First-principles data

Ag2MgCa3 (P4/mmm, no. 123) was studied in DFT-LDA, where its density of states within about 0.4 eV of the Fermi level equals 0.743 states/eV per atom.

Within HISS, a (001)-oriented surface of Ni3Si4 (C2/m, no. 12) (4.5-Å-thick slab) (remark: doubtful: it includes the strain energy of another functional's geometry) is found to have a surface energy of 1.7 J/m².

As substituting for O in Ba3NiN2O (P4/mmm) (1 in 4) was studied in HSE06 hybrid DFT, where its computed widest gap near the Fermi level equals 1.277 eV, its computed gap between filled and empty levels equals 0.000 eV, its net spin moment of the cell equals 7 μB and its largest spin moment on one atom equals 1.212 μB.

Within r2SCAN meta-GGA, a (110)-oriented surface of V3P (I-4, no. 82) (13.1-Å-thick slab) is found to have a work function of 3.8 eV.

Within r2SCAN meta-GGA, the (11-20) surface of Hg2ZnTe3 (P3m1) (4.5 Å film) is found to have a mean distance to the nearest neighbour of 2.672 Å, a distance between the film's outermost nuclei of 2.942 Å and a shortest distance between two atoms of 2.569 Å.

The (10-10) surface of CuAuO2 (P63/mmc) (10.3 Å film) was studied in HISS, where its net moment equals 0.0 μB per atom.

Within PET-OMat-S (machine-learned potential), the neutral Tc self-interstitial (Tc(i)) in TcCsCl6 (R-3m, no. 166) (pure-element reservoirs, 32-atom supercell) is found to have a defect formation energy of 0.5 eV.

A (100)-oriented surface of Al2BAs3 (I-4m2, no. 119) (9.4-Å-thick slab) was studied in N12-SX, where its ionization potential equals 4.9 eV.

Within HISS, a (110) film of FeLiCs2Cl6 (~14 Å thick, outermost Cl replaced by F) is found to have an electron affinity of 4.2 eV.

Within HSE06 hybrid DFT, Zr8ZnO9 (P1) (close pair) (remark: doubtful: it includes the strain energy of another functional's geometry) is found to have an interaction energy of the pair (negative for attraction) of -0.672 eV.

Within LDA (VWN), ZnMoF6 (C2/m) is found to have a net moment of 0.2 μB per atom.

Within PET-OMat-S (machine-learned potential), Sc3Ir2Sn (P4/mmm) is found to have an elastic constant C44 of 34.14 GPa, a Poisson's ratio (Hill average) of 0.314, a longitudinal speed of sound in a polycrystal of 4.153 km/s, a transverse speed of sound in a polycrystal of 2.165 km/s and an elastic Debye temperature of 269.5 K.